First-principles data

FeAgOBr₂ (Pmmn); r2SCAN+U+rVV10; computed VBM–CBM gap 1.11 eV
BiYCl₆ (P2₁/m); hybrid DFT (HSE06); computed VBM–CBM gap 4.16 eV
V₂LaOF₅ (P4/mmm); r2SCAN+U; computed VBM–CBM gap 1.12 eV
Zr6InPb (Fm-3m); DFT (r2SCAN); computed VBM–CBM gap 0.00 eV
MgNaSb (P4/nmm); an optimally tuned hybrid with spin-orbit coupling; computed VBM–CBM gap 1.64 eV
SrEuC₂O₆ (R3̄); DFT (r2SCAN); computed VBM–CBM gap 0.90 eV
IrMnLi₃O₅ (C2/m); DFT (r2SCAN); computed VBM–CBM gap 0.78 eV
IrTeBr (P6₃mc); evGW0; computed VBM–CBM gap 1.97 eV
BeMgC (P6₃/mmc); r2SCAN+rVV10; computed VBM–CBM gap 0.70 eV
Cs2PSe5 (P-1); hybrid DFT (HSE06); computed VBM–CBM gap 2.33 eV
Sc₄YSi₃ (Cmcm); DFT (PBE); computed VBM–CBM gap 0.00 eV
CoMgGe₂ (Pnma); DFT (r2SCAN); computed VBM–CBM gap 0.00 eV